Simulation summary

When Sb incorporated on the In sublattice in zinc-blende indium monophosphide (zero net charge) is calculated with r²SCAN + T-matrix and Boltzmann transport (remark: this method missed its lab check), the 300 K lattice thermal conductivity at a defect density of 1E17 cm-3 is 62.1 W/(m K), the phonon heat conductivity for 1 × 10¹⁸ defects per cubic centimetre at 300 K is 52.1 W/(m K), the lattice heat conductivity for 1 × 10¹⁹ defects per cubic centimeter at 300 K is 34.2 W/(m K), the κ_L at 300 K with 1 × 10²⁰ defects/cm³ is 17.1 W/(m K) and the lattice thermal conductivity (LTC) with 1 × 10^21 defects/cm^3 at T = 300 K is 5.89 W/(m K).

When MoOCl4 adsorbed on amorphous Ta2O5 with 4.7 OH per nm² (1.27 nm² cell, gas at 10 Pa) is calculated with transition-state theory on optB88-vdW//r²SCAN+rVV10 (remark: not checked against measurements; includes a surface proton's move; one patch of a glass that a learned potential made; the slab has a lower form), the log10 θ_eq of the intact molecule at 250 °C, neglecting reactions is 0.0.

We ran DFT (LDA) on polar orthorhombic HfO2 (space group Pca2_1) with 3.12% of the cations replaced by Ba and 6.25% by Nb (relaxed lattice parameters and positions (zero stress), one Hf29Nb2BaO64 SQS, no configurational averaging) and found that its ⟨ε^S⟩, static relative permittivity is 23.0, its clamped static relative permittivity along a (long axis) is 20.8, its static dielectric constant along b at fixed strain is 25.9 and its ε_cc(0) at fixed strain, c being the polar axis is 22.4.

We ran LAK on r²SCAN geometries on an O atom (bonded to 4 In at 2.15 to 2.35 Å) in amorphous 5:1:3 indium-gallium-zinc oxide (sample 1, generated by quenching, no defect introduced) (remark: such values missed their lab check; a learned potential made the glass) and found that its ¹⁷O NMR quadrupolar coupling parameter C_Q is 2.10 MHz.

When the gas-phase ion-pair formation e⁻ + ZnEt(OtBu) → Zn(OtBu)⁻ + C2H5⁺ + e⁻ is calculated with PBE0-D3(BJ)//ωB97X-D3(BJ) (remark: not checked against measurements), the thermochemical threshold E_th(0 K) is 9.39 eV.

We ran CCSD(T)//ωB97X-D3(BJ) on the gas-phase dissociation BMe3(OH2) → BMe2(OH2) + CH3 (remark: not checked against measurements) and found that its bond dissociation energy at 0 K is 4.27 eV.

We ran DFT-PBEsol on the lanthanum osmium boride LaOs2B2 [Fddd, #70] (r2SCAN-optimized geometry with lattice parameters a < b < c) and found that its average Fermi velocity is 3.99 ×10⁵ m/s.

We ran B2GP-PLYP-D3(BJ)//ωB97X-D3(BJ) on the gas-phase dissociative electron attachment e⁻ + AlH3(SMe2) → AlH2(SMe2)⁻ + H (remark: not checked against measurements) and found that its thermochemical threshold E_th(0 K) is 3.11 eV.

When the reaction Si-CH3 + HCl → Si-Cl + CH4 of one molecule with one Si-CH3 bond in organosilicate glass (SiCOH) with two methyl groups to three Si (modelled as Si27C18O45H54) (at one 1.83 Å bond picked for a low transition state, with the attacked Si bonded to 3 O and 1 C, and the leaving C to 3 H and 1 Si at angles of 111°, 111° and 111° to the bond, before the molecule comes) is calculated with r²SCAN+rVV10 (remark: the glass is a bond-switching model), the Bader atomic charge Q of the attacked silicon centre is 3.15 e and the q_Bader(leaving C) is -0.69 e.

We ran ωB97M-V//ωB97X-D3(BJ) on the gas-phase reaction SiCl3(CH2CH2CH3) + HOSiH2OSiH2OH → SiCl2(CH2CH2CH3)(OSiH2OSiH2OH) + HCl (second reactant: a molecular model of a pair of neighbouring silanols; surface modeled: silica) and found that its ratio of the Eckart tunneling-corrected to the uncorrected rate constant for the highest TS at 100 °C is 1, its ratio of the Eckart tunneling-corrected to the uncorrected rate constant for the highest TS at 200 °C is 1, its ratio of the Eckart tunneling-corrected to the uncorrected rate constant for the highest TS at 300 °C is 1 and its ratio of the Eckart tunneling-corrected to the uncorrected rate constant for the highest TS at 400 °C is 1.

When the gas-phase dissociative ionization e⁻ + Me2C=CH2 → CH3C(CH)CH3⁺ (rearranged) + H + 2 e⁻ (parent molecule: isobutene) is calculated with B2GP-PLYP-D3(BJ)//ωB97X-D3(BJ) (remark: this method's mean absolute error is over its lab check's limit), the thermochemical threshold E_th(0 K) is 11.76 eV.

We ran r²SCAN+rVV10 on an F atom (in FN; bonded to N) of reacted NF3 (split into FN (on O) and 2 × F (on Hf)) on hydroxylated (-111) surface of monoclinic HfO2 with 2.3 terminal and 2.3 bridging OH groups per nm² (0.76 nm⁻² coverage) (remark: other products may be lower) and found that its r(F-N) is 1.47 angstrom and its vertical offset Δz from the highest non-H atom of the pre-adsorption surface is 2.6 angstrom.

When H2 adsorbed on amorphous TiO2 (4.1 OH per nm²) with Ru(EtCp)2 chemisorbed at a surface O-H site as O-Ru(EtCp)* after loss of one ethylcyclopentadiene molecule (10 Pa gas pressure, 1.46 nm² cell) is calculated with transition-state theory on HSE06-D3(BJ)//r²SCAN+rVV10 (remark: not checked against measurements; includes a rearrangement of the surface; one patch of a glass that a learned potential made; the adsorbed molecule has a nearly broken bond), the log10 θ_eq of the intact molecule at 250 °C, neglecting reactions is -7.1.

When gaseous Te(OH)(OEt)⁻ (doublet, anion of: ethoxo(hydroxo)tellurium) is calculated with ωB97X-D3(BJ), the shortest center-to-ligand Te-O distance is 2.137 angstrom, the longest center-to-ligand Te–O distance is 2.156 angstrom and the oxygen–tellurium–oxygen angle is 168 deg.

When the splitting of surface-bound CH3NH2 into surface-bound CH2NH2 and one hydrogen adatom on the silicon/titanium-terminated (131) face of C54 TiSi2 (a-axis shortest, c-axis longest) is calculated with harmonic transition-state theory on optB88-vdW//rev-vdW-DF2 (remark: the same calculation in rev-vdW-DF2 missed its lab check on barriers), the base-10 logarithm of the forward reaction rate constant in s⁻¹ at 200 °C is 2.4, the base-10 logarithm of the forward reaction rate constant in s⁻¹ at 300 °C is 4.0, the base-10 logarithm of the forward reaction rate constant in s⁻¹ at 400 °C is 5.1, the log10 of the backward rate constant in site⁻¹ s⁻¹ at 300 °C and unit coverages is 7.6 and the log10 of the reaction probability per gas-surface collision at 300 °C is 0.0.

When a pair made of O incorporated on the N sublattice and P incorporated on the Si sublattice in β-trisilicon tetranitride (charge -1, spin 1/2, on the N site with 3 Si at a mean 1.73 Å, about C1 symmetry, nucleus: O with 2 Si at 1.63 Å, part of the defect, 3.57 Å from the atom with the most spin) is calculated with PBEsol on HSE06 geometries (remark: this charge is never the stable one), the isotropic hyperfine interaction with the oxygen-17 nucleus is -0.92 MHz, the ¹⁷O dipolar hyperfine coupling T (A∥ = a_iso + 2T) is -0.20 MHz, the nuclear quadrupole coupling constant of ¹⁷O is -5.38 MHz and the Voronoi spin population of the atom is 0.001 electrons.

We ran CCSD(T) with measured sublimation enthalpies on the reaction Ir(MeCp)(chd)(g) + 6 N2H4(g) → Ir(s) + 12 HCN(g) + 27/2 H2(g) (chd: 1,3-cyclohexadiene) and found that its enthalpy change of the reaction at 298 K is 8.17 eV.

When the gas-phase reaction SiH2(NH3) → SiH2 + NH3 is calculated with a collision-limit estimate on ωB97M-V//PBE0-D3(BJ) (remark: not checked against measurements), the log10 k_∞ (s⁻¹), upper bound, 200 °C is 4.9, the log10 k_∞ (s⁻¹), upper bound, 300 °C is 7.0 and the log10 k_∞ (s⁻¹), upper bound, 400 °C is 8.4.

We ran RPBE at r²SCAN's lattice on N at an interstitial site in monoclinic gallium sesquioxide (charge +2, C1 symmetry, local vibrational mode: the highest of 2, mainly a stretch of O-N) (remark: its lab check passed, but had no case like this) and found that its ω_harm is 1224 cm-1.

When gaseous InBr3(OMe2) (name: tribromo(dimethyl ether)indium) is calculated with ωB97M-V//ωB97X-D3(BJ) (remark: not checked against measurements), the vertical IE is 10.23 eV, the adiabatic ionization potential is 9.41 eV, the VEA is 0.36 eV, the adiabatic electron affinity (anion is a weakly bound complex of fragments) is 1.66 eV and the anion VDE (anion is a weakly bound complex of fragments) is 3.52 eV.

We ran optB88-vdW//rev-vdW-DF2 on AlI3 adsorbed on CoAl(110) exposing both Al and Co atoms (remark: the same calculation in rev-vdW-DF2 missed its lab check on binding energies; an adsorbate has partly split) and found that its harmonic-oscillator adsorption free energy at 10 Pa, 200 °C is -1.97 eV, its harmonic-oscillator adsorption free energy at 10 Pa, 300 °C is -1.70 eV and its harmonic-oscillator adsorption free energy at 10 Pa, 400 °C is -1.43 eV.

When the gas-phase dissociation SiCl2(OEt)⁻ → SiCl2⁻ + OEt is calculated with ωB97M-V//ωB97X-D3(BJ) (remark: not checked against measurements; a structure keeps a stray imaginary mode), the D(0 K) is 4.43 eV.

We ran PBEsol on r²SCAN geometries on the coherent twin boundary with (10-11) as the twin plane in yttrium (Y) [P63/mmc, #194] (remark: not checked against measurements) and found that its planar fault energy is 55.7 mJ/m².

When an O atom (bonded to 1 Ga and 3 Zn; 2.94 Å from the defect) at an O vacancy holding one H (charge +1; as H on metal; the missing O was bonded to 1 In, 1 Ga and 1 Zn; nearest metals Zn at 1.8 Å, In at 2.0 Å, Ga at 2.8 Å, Zn at 3.0 Å and Zn at 3.3 Å) in amorphous InGaZnO4 of low density (5.24 g/cm³) is calculated with HSE06 on r²SCAN geometries (remark: such values missed their lab check; a learned potential made the glass; the structure isn't a minimum in HSE06), the ¹⁷O NMR quadrupolar coupling parameter C_Q is 3.12 MHz.

When the Ga–vacancy pair in alpha-titanium [P63/mmc, #194] (most stable configuration on the diffusion path) is calculated with RPBE, the on-site magnetic moment of the solute is 0.0 Bohr magnetons and the change in total magnetic moment due to the defect is 0.0 Bohr magnetons.

We ran DFT-PBEsol on antisite disorder in Ni2Al3 [P-3m1] (long-range order parameter 0.90, where 1 is ordered and 0 random) and found that its atomic RMSD from ideal lattice sites is 0.11 angstrom and its largest principal strain against the perfect crystal at equal volume (in any cell, uncertain by up to 2 points) is 0.2 %.

When the reaction [C4H7O]* + Ru(EtCp)(dmpd) → dmpd* + [C4H7O]Ru(EtCp)* (Ru(EtCp)(dmpd) = (2,4-dimethylpentadienyl)(ethylcyclopentadienyl)ruthenium) at a full inhibitor layer of butanal (bound by butanal → C4H7O* + ½ H2; 3.8 per nm²) on clean Ru(0001) (10 Pa gas pressure, 1.57 nm² cell) is calculated with transition-state theory on rev-vdW-DF2//r²SCAN+rVV10 (remark: not checked against measurements; from a constrained structure, not a true saddle; with estimated vibrations), the log10 of the first-order rate constant for reaction of the adsorbed species, in s⁻¹, at 250 °C is -36.4.

We ran ωB97M-V//r²SCAN+rVV10 on the reaction Al* + 3 F* + 2 H2(g) → Al vacancy + AlH2F(g) + 2 HF(g) at a top Al atom (originally bonded to 5 F) on alpha-AlF3(11-20) (surface unit cell of 1.39 nm²) (remark: r2SCAN+rVV10 missed its lab check on which materials etch) and found that its overall reaction energy per atom removed is 7.32 eV.

When the transition state of the gas-phase ligand exchange Pt(acac)2 + Si2H6 → PtH(acac) + CH3C(O)CHC(CH3)OSiH2SiH3 (singlet path, step 1 of 2; acac: acetylacetonate) is calculated with ωB97X-D3(BJ), the r_Pt–O (bond cleaved in the reaction) is 1.98 angstrom, the MBO of the Pt–O bond that breaks in the reaction is 0.88, the r_Si–H (bond cleaved in the reaction) is 1.54 angstrom, the MBO of the Si–H bond that breaks in the reaction is 0.79, the r(Pt–H) for the bond made in the reaction is 1.94 angstrom and the Mayer bond order for the platinum–hydrogen bond established in the course of the reaction is 0.18.

We ran RPBE//rev-vdW-DF2 on the reaction N(CH3)2* + N2H4* → HN(CH3)2* + NH2NH* on N-terminated ε-TaN(10-11) (remark: not checked against measurements) and found that its surface reaction energy ΔE, each adsorbate in its own cell is -0.54 eV.

We ran PBEsol ΔSCF on r²SCAN+rVV10 geometries on an N atom (in BClH2N; bonded to 2 H and B; accepting an H bond from O, donating an H bond to O) of the adsorbed product of the step O-BCl2* + NH3 → O-BCl(NH2)* + HCl (earlier: BCl3 binds at O-H and loses Cl as HCl) on α-cristobalite SiO2(101) surface with 4.9 single silanol groups per nm² (0.61 nm⁻² coverage) (remark: not checked against measurements; the product may have lower forms) and found that its N 1s binding energy shift relative to N bonded to 3 H in gas-phase NH3 is -0.42 eV.

When the addition MoO2Cl2(g) + SiH4(g) → MoH(O)(SiH3O)Cl2(g) is calculated with transition-state theory with Eckart tunneling on PW6B95-D3(BJ)//ωB97X-D3(BJ) (remark: not checked against measurements; may be far slower at low pressure), the log10(k_∞/cm³ molecule⁻¹ s⁻¹) at 100 °C is -24.8, the log10(k_∞/cm³ molecule⁻¹ s⁻¹) at 200 °C is -22.4, the log10(k_∞/cm³ molecule⁻¹ s⁻¹) at 300 °C is -20.7 and the log10(k_∞/cm³ molecule⁻¹ s⁻¹) at 400 °C is -19.6.